Calculated properties

compound	space group	system	method	result	experiment
hcp ruthenium	P6_3/mmc, No. 194	at a pressure of 4 GPa	DFT-PBEsol	density of states within about 0.2 eV of the Fermi level 0.778 states/eV per atom	-
A15 Nb3Ga	Pm-3n, No. 223	-	PW91	density of states within about 0.2 eV of the Fermi level 1.478 states/eV per atom	-
Ru2Pt	P-3m1	on the lattice of Ru2Co	vdW-DF-cx	density of states within about 0.2 eV of the Fermi level 0.912 states/eV per atom; mean Fermi velocity 5.697 10⁵ m/s	-
B2 ruthenium aluminide	Pm-3m, No. 221	at a pressure of 3 GPa	DFT-r2SCAN	density of states within about 0.2 eV of the Fermi level 0.743 states/eV per atom; mean Fermi velocity 5.904 10⁵ m/s; melting point 2810 K	RuAl (B2, Pm-3m) at ambient pressure: melting point = 2333 K